{"compound": "P4/mmm BaNb4O6(001) on C2/m CuAl(001)", "method": "r²SCAN+rVV10", "work of separation (WoS) [J m-2]": 1.50, "minimum interfacial distance [Å]": 1.88, "contact potential difference V_CPD [eV]": -0.650}
{"compound": "tetragonal GdVO4(110) deposited on tetragonal BaAu2O4(100)", "method": "r²SCAN+rVV10", "work of separation (WoS) [J m-2]": 1.72, "minimum interfacial distance [Å]": 2.05, "interfacial dipole [eV]": -0.161}
{"compound": "cubic Xe(100) deposited on orthorhombic CaNb2O4(100)", "method": "r²SCAN+rVV10", "work of separation (WoS) [J m-2]": 0.218, "minimum interfacial distance [Å]": 3.11, "interfacial dipole [eV]": -1.13}
{"compound": "orthorhombic PdSi(101) deposited on TiSi2(001) (Fddd), coincidence cell 2", "method": "r²SCAN+rVV10", "work of separation (WoS) [J m-2]": 3.09, "minimum interfacial distance [Å]": 2.33, "contact potential difference V_CPD [eV]": 1.23}
{"compound": "Cmcm NiB(010) on P42/mnm MgSb2O6(100)", "method": "r²SCAN+rVV10", "remark": "this method failed a lab check: work of separation", "work of separation (WoS) [J m-2]": 1.19}
{"compound": "cubic Ir(111) deposited on cubic CuAu3(111)", "method": "r²SCAN+rVV10", "work of separation (WoS) [J m-2]": 3.79, "minimum interfacial distance [Å]": 2.70, "contact potential difference V_CPD [eV]": 0.367}
{"compound": "tetragonal In(101) deposited on hexagonal MoS2(0001)", "method": "r²SCAN+rVV10", "remark": "this method failed a lab check: work of separation", "work of separation (WoS) [J m-2]": 0.521}
{"compound": "hexagonal Zr3Al3C5(0001) deposited on cubic BaSnO3(100), coincidence cell 2", "method": "r²SCAN+rVV10", "remark": "this method failed a lab check: work of separation", "work of separation (WoS) [J m-2]": 3.31}